First-principles data

Task: estimate the GGA-PBE result for ordered AgPTe<sub>2.5</sub>S<sub>0.5</sub> (No. 5) (remark: doubtful: the cell and its end members may not have kept one structure).
Answer: mixing energy relative to AgPS<sub>3</sub> and AgPTe<sub>3</sub> in the C2/m structure -2.373 meV atom⁻¹

Task: estimate the rev-vdW-DF2 result for a 2D form of MnNiSe<sub>2</sub> (No. 160) (4 layers) (remark: doubtful).
Answer: electron work function 4.67 eV